Calculated properties

compound & system & theory & remark & result \\
\hline
pristine Ru(0001) & surface Ru atom (bonded to 9 Ru, and to C of the adsorbate; 0.1 Å above the adsorbate-free surface's top heavy atom; one of 2 alike) beside the adsorbed product of the step ZnEt* → Zn* + Et* (earlier: ZnEt2 dissociates at its bond to Et), surface concentration Γ = 0.99 nm⁻² & RPBE ΔSCF on r2SCAN+rVV10 geometries & its lab check passed, but had no case like this; the product may have lower forms & Fermi-referenced Ru 3d5/2 XPS binding energy calibrated to a single measured peak 279.78 eV; Ru 3d5/2 BE shift from the substrate signal -0.21 eV \\
clean RuAl(110) surface & surface Ru atom (bonded to H, 6 Al and 4 Ru; level with the adsorbate-free surface's top heavy atom; one of 2 alike) beside reacted SiH4 (split into SiH2 (on Ru) and 2 × H (on Ru)), surface concentration Γ = 1.00 nm⁻² & RPBE ΔSCF on r2SCAN+rVV10 geometries & its lab check passed, but had no case like this; its calibration, in a metal, may not carry over; other products may be lower & Fermi-referenced Ru 3d5/2 XPS binding energy calibrated to a single measured peak 278.69 eV \\